Computed values

crystal, symmetry, system, method, result
In2Ga2PSb3, R-3m, "(11-20) surface, 4.0 Å film", r2SCAN+SOC, DOS within ~0.2 eV of E_F 0.186 states/eV per atom
LaYAuSi₃, No. 69, -, AM05, DOS within ~0.4 eV of E_F 0.353 states/eV per atom